DFT results

Within GGA-PBE, A15 V3Si (Pm-3n, #223) is found to have a lattice constant a of 4.700 Å. Measurements on V3Si (Pm-3n) find a = 4.712 Å.
A substitutional Zr impurity at the W site (site 3 of 4) in MoW4N5 (Amm2, #38) (doped with 25% zirconium) was studied in r²SCAN, where its lattice constant a equals 2.884 Å, its lattice constant b equals 2.892 Å, its lattice constant c equals 25.20 Å, its mean distance from the doped site to its 6 nearest neighbours equals 2.278 Å and its change in volume per atom equals 3.383 %.
Mo3WN4 (P-6m2, #187) was studied in GGA-PBE, where its lattice constant a equals 2.863 Å and its lattice constant c equals 11.46 Å.
Within GGA-PBEsol, wurtzite GaN (P6_3mc, #186) is found to have a lattice constant a of 3.183 Å, a lattice constant c of 5.185 Å, a density of 6.113 g/cm³, a mean distance to the nearest neighbour of 1.946 Å and a shortest distance between two atoms of 1.946 Å. Experimentally, it has a = 3.19, c = 5.189 Å (wurtzite, 298 K) and a density of 6.095 g/cm³ (wurtzite, 300 K).
AlTi (P-6m2, #187) was studied in GGA-PBEsol, where its lattice constant a equals 2.845 Å, its lattice constant c equals 4.621 Å, its density equals 3.838 g/cm³, its mean distance to the nearest neighbour equals 2.835 Å and its shortest distance between two atoms equals 2.835 Å. In the lab, AlTi (P4/mmm) shows a density of 3.8 g/cm³ (stoichiometric binary).
A substitutional Se impurity at the P site (site 5 of 5) in AlGaIn3P5 (Imm2, #44) (doped with 20% selenium) was studied in r²SCAN, where its lattice constant a equals 4.045 Å, its lattice constant b equals 4.087 Å, its lattice constant c equals 29.86 Å, its mean distance from the doped site to its 4 nearest neighbours equals 2.676 Å and its change in volume per atom equals 5.300 %.
Within PBE+D3(BJ), a substitutional As impurity at the Se site (site 3 of 5) in Mo3WS3Se5 (P3m1, #156) (doped with 6.67% arsenic) is found to have a lattice constant a of 3.230 Å, a lattice constant c of 24.74 Å, a mean distance from the doped site to its 3 nearest neighbours of 2.527 Å and a change in volume per atom of -0.801 %.
Within GGA-PBE, Cu2MgO4 (C2/c, #15) is found to have a lattice constant a of 7.705 Å, a lattice constant b of 9.433 Å and a lattice constant c of 5.448 Å.
MoWGe2Si2 (C2/m, #12) was studied in GGA-PBEsol, where its lattice constant a equals 8.639 Å, its lattice constant b equals 3.250 Å, its lattice constant c equals 6.507 Å, its density equals 9.445 g/cm³, its mean distance to the nearest neighbour equals 2.629 Å and its β of the conventional cell equals 112.1 °.
Ru2Pt (Immm) was studied in GGA-PBEsol, where its lattice constant a equals 2.694 Å, its lattice constant b equals 3.786 Å and its lattice constant c equals 8.158 Å.
Ti4NiAl11 (P4mm) was studied in GGA-PBE, where its lattice constant a equals 3.898 Å and its lattice constant c equals 16.32 Å.
Cu substituting for Co in CoF2 (P42/mnm) (1 in 8) was studied in GGA-PBE, where its lattice constant a equals 4.725 Å, its lattice constant c equals 3.226 Å, its mean distance from the doped site to its 6 nearest neighbours equals 2.120 Å and its change in volume per atom equals -0.234 %.
Sn4Ge3 (C2/m, #12) was studied in GGA-PBEsol, where its lattice constant a equals 13.11 Å, its lattice constant b equals 4.214 Å, its lattice constant c equals 6.807 Å, its density equals 6.841 g/cm³, its mean distance to the nearest neighbour equals 2.878 Å and its β of the conventional cell equals 116.5 °.
A substitutional Nb impurity at the Hf site in scheelite HfGeO4 (1-in-4 replacement) was studied in GGA-PBE, where its lattice constant a equals 4.892 Å, its lattice constant c equals 10.50 Å, its mean distance from the doped site to its 8 nearest neighbours equals 2.184 Å and its change in volume per atom equals -0.721 %.
Zn5S4Te (I-4m2, #119) was studied in GGA-PBEsol, where its lattice constant a equals 3.905 Å and its lattice constant c equals 27.32 Å.
RuNiSi4 (P4/mmm) was studied in GGA-PBE, where its lattice constant a equals 3.882 Å, its lattice constant c equals 5.677 Å, its density equals 5.282 g/cm³, its mean distance to the nearest neighbour equals 2.375 Å and its shortest distance between two atoms equals 2.360 Å.